## Mo GB diffusion in fcc Rh (along the Σ3(112)[1-10] STGB)
DFT-r2SCAN results
remark: this method missed its lab check
activation energy Q for diffusion parallel to [1-10], incl. any defect formation: 2.69 eV
activation energy Q for diffusion parallel to [11-1], incl. any defect formation: 2.82 eV
activation energy difference relative to bulk diffusion, along the easiest direction: -1.24 eV
Qgb − Qv + E_seg (minimum over directions, E_seg < 0 for segregation): -1.30 eV

## Ru diffusion in bulk Cu
r²SCAN+rVV10 results
remark: the same calculation in r2SCAN missed its lab check
Qd, including any defect formation: 2.51 eV

## intragranular diffusion of Ti in bulk Ru
rev-vdW-DF2 results
remark: the same calculation in r2SCAN missed its lab check
Qd, including any defect formation: 5.04 eV

## Zr diffusion along the Σ3 (112)[1-10] symmetric tilt grain boundary in bcc Mo
RPBE results
remark: the same calculation in r2SCAN missed its lab check
activation energy Q for diffusion parallel to [1-10], incl. any defect formation: 3.60 eV
activation energy Q for diffusion parallel to [11-1], incl. any defect formation: 3.65 eV
activation energy difference relative to bulk diffusion, along the easiest direction: -0.29 eV
Qgb − Qv + E_seg (minimum over directions, E_seg < 0 for segregation): -0.33 eV